With HSE06 on r2SCAN+rVV10 geometries, we obtain for a free-standing (11-20) film of 3 cation layers cut from wurtzite (P63mc) ZnO (bare) (remark: this method missed its lab check; the k-mesh can miss a band edge) an ionisation energy (from the bulk band edge, mean of both faces) of 6.67 eV.

With HSE06 on r2SCAN geometries, we obtain for a primary C recoil in SiC [P63mc, no. 186] (4H polytype, on one of the polytype's inequivalent sites, bonded to 4 Si, 192-atom cell at 0 K, kicked along [-0.03 -0.97 1 0.8], 57° from pointing at a bonded neighbour, on a line that passes 1.6 Å from the Si atom 4.1 Å ahead, one trajectory after a recoil of 22.6 eV) (remark: not checked against measurements) an energy stored in the relaxed damage of 11.69 eV.

Calculations on an ordered monolayer of the carboxylic acid C9H18O2 (R-COOH → RCOO* + ½ H2, R = octyl) on adsorbate-free Cu(111) surface (5.21 molecules per nm², 2 per cell) with r2SCAN+rVV10 on rev-vdW-DF2 geometries (remark: not checked against measurements) yield a reaction energy per molecule (from the uncoated surface and the gas, negative if favourable) of -1.41 eV and a work function of the uncoated surface of 4.95 eV.

With r2SCAN on r2SCAN+rVV10 geometries, we obtain for the reaction Mg-O + H2O → Mg-OH + H-O of one molecule with one Mg-O bond in vitreous MgAl2O4 (mean over 3 typical bonds) (remark: the same calculation in r2SCAN+rVV10 missed its lab check on reaction energies; a learned potential made the glass; the search is unsure in glasses with a metal; at some sites the attacked bond doesn't fully break) a reaction energy (from the free gas and the empty glass, negative if favourable) of 0.76 eV.